{"compound": "clean α-Al2O3(0001)", "system": "C atom (in C2H5Zn; bonded to 2 H, C and Zn) of reacted ZnEt2 (split into C2H5Zn (on O) and C2H5 (on Al)), coverage 0.73 per nm²", "method": "r²SCAN+rVV10", "remark": "other products may be lower", "bond length C-H [Å]": 1.09, "bond length C-C [Å]": 1.53, "bond length C-Zn [Å]": 1.95, "height above the adsorbate-free surface's top heavy atom [Å]": 3.0}
{"compound": "amorphous SiO2 after drying, with 1.4 free OH/nm² and exposed, strained Si centers", "system": "C atom (bonded to 3 H and C) of intact adsorbed BuNH2, coverage 0.69 per nm²", "method": "r²SCAN+rVV10", "remark": "one small patch, and a learned potential made the glass; the surface is metastable, as it has a lower form", "bond length C-H [Å]": 1.09, "bond length C-C [Å]": 1.52, "height above the adsorbate-free surface's top heavy atom [Å]": 0.1}